| compound | symmetry | system | method | remark | result | observed |
|---|---|---|---|---|---|---|
| intermetallic Ti3Co2Au3 | P-62m | +2.25% shear strain between [11-20] and [0001] | LDA | - | electronic density of states near the Fermi level (within about 0.2 eV) 0.731 states/eV per atom; strain energy per atom 1.258 meV atom⁻¹; tangential stress 1.282 GPa | - |
| intermetallic Sc6FeAg2 | Amm2 | +1.6% biaxial strain in the (010) plane | LDA | - | electronic density of states near the Fermi level (within about 0.2 eV) 1.674 states/eV per atom | - |
| Tl2MnSiS4 | I-42m | - | MS-B86bl | - | theoretical Eg 0.78 eV | - |
| copper aluminum bromide (CuAlBr4) | I-4 | - | PBEsol | doubtful | harmonic mean of the directional hole effective masses 3.311 mₑ | - |
| Ba2TiGeO6 | P4/mmm | on the lattice of Ba2ZrGeO6 | LDA | - | theoretical lowest direct bandgap 2.026 eV | - |
| silver lanthanum oxide (AgLaO2) | R-3m | - | PBEsol | - | C33 196.4 GPa; C44 8.58 GPa; Voigt-Reuss-Hill Poisson ratio ν_VRH 0.390 | - |
| La9Fe2Sn3 | P-3m1 | - | BLYP | doubtful: it includes the strain energy of another functional's geometry | formation energy from the elements -0.34 eV atom⁻¹ | - |
| zinc cadmium telluride (ZnCdTe2) | R3m | - | r2SCAN | - | harmonic mean of the directional hole effective masses 0.226 mₑ | - |
| intermetallic Pd4Cu3Ga | I4/mmm | - | PET-MAD-S 1.6 (machine-learned potential) | - | cell volume per atom 13.4 Å3/atom | - |
| intermetallic In2AgAu3Sn3 | P3m1 | +6.75% shear strain between [11-20] and [0001] | LDA | doubtful | electronic density of states near the Fermi level (within about 0.2 eV) 0.330 states/eV per atom | - |
| zirconium yttrium selenide (Zr2YSe4) | P2/m | - | GFN1-xTB (tight binding) | doubtful: it relaxed to a cell whose proportions differ from the given one's by over 8%; without LO-TO splitting | maximum zone-center phonon frequency (no LO-TO splitting) 187 cm-1 | - |
| sigma-Ta2Al | P42/mnm | +1.2% biaxial strain in the (110) plane | r2SCAN | - | cell parameter a 9.925 Å; unit-cell parameter c 5.258 Å; volumetric mass density 12.47 g cm⁻³; ⟨dNN⟩ 2.671 Å; min. Ta–1NN distance 2.611 Å; longest Ta bond length in the first coordination shell 3.352 Å | unstrained Ta2Al (Nb2Al type, P42/mnm): a = 9.828, c = 5.232 Å; unstrained Ta2Al (P42/mnm): density 12.774 g/cm³ (X-ray) |